First-principles data

Compound; Symmetry; System; Theory; Remark; Result
As2Se2S; C2/m; hole transport; HSE06 + spin-orbit coupling; -; "highest power factor normalised by the relaxation time at room temperature 14 ×10¹⁰ W/(m K² s); highest power factor normalised by the relaxation time at 600 K 30 ×10¹⁰ W/(m K² s); highest power factor normalised by the relaxation time at 900 K 37 ×10¹⁰ W/(m K² s)"
Ga3AsTe2Se; Cm; hole transport; r²SCAN + spin-orbit coupling; The undoped crystal's own electrons and holes change the coefficient by 10 μV/K or more up to 10¹⁸ per cm³ at 900 K, and the second set's often at heavier doping and lower temperature too. Those values hang on the gap, and on giving electrons and holes the same relaxation time. r2SCAN usually makes a gap too narrow. HSE06 gives these bands a gap of 1.31 eV; "highest power factor normalised by the relaxation time at room temperature 5.3 ×10¹⁰ W/(m K² s); highest power factor normalised by the relaxation time at 600 K 15 ×10¹⁰ W/(m K² s); highest power factor normalised by the relaxation time at 900 K 25 ×10¹⁰ W/(m K² s)"
olivine-type CaYGaO4; -; conduction electrons; HSE06 + spin-orbit coupling; -; "highest power factor normalised by the relaxation time at room temperature 2.7 ×10¹⁰ W/(m K² s); highest power factor normalised by the relaxation time at 600 K 7.7 ×10¹⁰ W/(m K² s); highest power factor normalised by the relaxation time at 900 K 14 ×10¹⁰ W/(m K² s)"
Ba2GaTaO6; Fm-3m; conduction electrons; r²SCAN + spin-orbit coupling; -; "highest power factor normalised by the relaxation time at room temperature 20 ×10¹⁰ W/(m K² s); highest power factor normalised by the relaxation time at 600 K 42 ×10¹⁰ W/(m K² s); highest power factor normalised by the relaxation time at 900 K 50 ×10¹⁰ W/(m K² s)"
tetragonal AgTaO3; -; conduction electrons; r²SCAN + spin-orbit coupling; -; "highest power factor normalised by the relaxation time at room temperature 22 ×10¹⁰ W/(m K² s); highest power factor normalised by the relaxation time at 600 K 58 ×10¹⁰ W/(m K² s); highest power factor normalised by the relaxation time at 900 K 93 ×10¹⁰ W/(m K² s)"
La3SbO7; Cmcm; electrons; r²SCAN + spin-orbit coupling; -; "highest power factor normalised by the relaxation time at room temperature 3.3 ×10¹⁰ W/(m K² s); highest power factor normalised by the relaxation time at 600 K 8.7 ×10¹⁰ W/(m K² s); highest power factor normalised by the relaxation time at 900 K 15 ×10¹⁰ W/(m K² s)"
SnTeSe4; C2/m; electrons; r²SCAN + spin-orbit coupling; The undoped crystal's own electrons and holes change the coefficient by 10 μV/K or more up to 10¹⁸ per cm³ at 300 K, up to 10¹⁹ at 600 K and up to 10²⁰ at 900 K, and the second set's often at heavier doping and lower temperature too. Those values hang on the gap, and on giving electrons and holes the same relaxation time. r2SCAN usually makes a gap too narrow. HSE06 gives these bands a gap of 0.47 eV; peak thermoelectric power factor per relaxation time at room temperature for a thermopower magnitude of 100 μV/K or more 7.0 ×10¹⁰ W/(m K² s)
α-Zr2O(PO4)2; C2/m; holes; HSE06 + spin-orbit coupling; -; "highest power factor normalised by the relaxation time at room temperature 10 ×10¹⁰ W/(m K² s); highest power factor normalised by the relaxation time at 600 K 19 ×10¹⁰ W/(m K² s); highest power factor normalised by the relaxation time at 900 K 22 ×10¹⁰ W/(m K² s)"
SbSiTe3; R-3; hole transport; HSE06 + spin-orbit coupling; -; "highest power factor normalised by the relaxation time at room temperature 6.7 ×10¹⁰ W/(m K² s); highest power factor normalised by the relaxation time at 600 K 19 ×10¹⁰ W/(m K² s); highest power factor normalised by the relaxation time at 900 K 33 ×10¹⁰ W/(m K² s)"
CsCu2ICl2; P21/m; conduction electrons; r²SCAN + spin-orbit coupling; -; "highest power factor normalised by the relaxation time at room temperature 2.6 ×10¹⁰ W/(m K² s); highest power factor normalised by the relaxation time at 600 K 6.8 ×10¹⁰ W/(m K² s); highest power factor normalised by the relaxation time at 900 K 11 ×10¹⁰ W/(m K² s)"
HgBeTe2; Cm; hole transport; r²SCAN + spin-orbit coupling; The undoped crystal's own electrons and holes change the coefficient by 10 μV/K or more up to 10¹⁸ per cm³ at 900 K, and the second set's often at heavier doping and lower temperature too. Those values hang on the gap, and on giving electrons and holes the same relaxation time. r2SCAN usually makes a gap too narrow. HSE06 gives these bands a gap of 1.37 eV; "highest power factor normalised by the relaxation time at room temperature 4.8 ×10¹⁰ W/(m K² s); highest power factor normalised by the relaxation time at 600 K 15 ×10¹⁰ W/(m K² s); highest power factor normalised by the relaxation time at 900 K 27 ×10¹⁰ W/(m K² s)"
ErHCl; R-3m; hole transport; DFT-HSE06; -; "highest power factor normalised by the relaxation time at room temperature 0.29 ×10¹⁰ W/(m K² s); highest power factor normalised by the relaxation time at 600 K 0.83 ×10¹⁰ W/(m K² s); highest power factor normalised by the relaxation time at 900 K 1.4 ×10¹⁰ W/(m K² s)"
CuScHfSe4; Imma; hole transport; r²SCAN + spin-orbit coupling; The undoped crystal's own electrons and holes change the coefficient by 10 μV/K or more up to 10¹⁹ per cm³ at 300 K, up to 10²⁰ at 600 K and up to 10²⁰ at 900 K, and the second set's often at heavier doping and lower temperature too. Those values, of which some even have their sign reversed, hang on the gap, and on giving electrons and holes the same relaxation time. r2SCAN usually makes a gap too narrow. HSE06 gives these bands a gap of 0.47 eV; "peak thermoelectric power factor per relaxation time at room temperature for a thermopower magnitude of 100 μV/K or more 4.6 ×10¹⁰ W/(m K² s); peak thermoelectric power factor per relaxation time at 600 K for a thermopower magnitude of 100 μV/K or more 19 ×10¹⁰ W/(m K² s)"
ordered HgGe0.5Si0.5P2; I-4; hole transport; HSE06 + spin-orbit coupling; -; "peak thermoelectric power factor per relaxation time at room temperature for a thermopower magnitude of 100 μV/K or more 10 ×10¹⁰ W/(m K² s); peak thermoelectric power factor per relaxation time at 600 K for a thermopower magnitude of 100 μV/K or more 40 ×10¹⁰ W/(m K² s)"
oxide argyrodite Li6O(PO4)Br; -; conduction electrons; HSE06 + spin-orbit coupling; -; "highest power factor normalised by the relaxation time at room temperature 3.0 ×10¹⁰ W/(m K² s); highest power factor normalised by the relaxation time at 600 K 8.4 ×10¹⁰ W/(m K² s); highest power factor normalised by the relaxation time at 900 K 15 ×10¹⁰ W/(m K² s)"
BaSn3Te4; Cmmm; electrons; HSE06 + spin-orbit coupling; -; "peak thermoelectric power factor per relaxation time at room temperature for a thermopower magnitude of 100 μV/K or more 2.4 ×10¹⁰ W/(m K² s); peak thermoelectric power factor per relaxation time at 600 K for a thermopower magnitude of 100 μV/K or more 32 ×10¹⁰ W/(m K² s)"